First-principles data

crystal, case, theory, remark, e²qQ/h (⁹¹Zr) [MHz], spin density integrated over the atom's Voronoi cell [electrons]
baddeleyite (ZrO2), "Mg replacing Zr, charge -1, spin 1/2, about C1 symmetry, nucleus: Zr with 7 O at 2.03 to 2.25 Å, 2.2 Å from the atom with the most spin", PBEsol on HSE06 geometries, this charge is never the stable one, 12.0, -0.013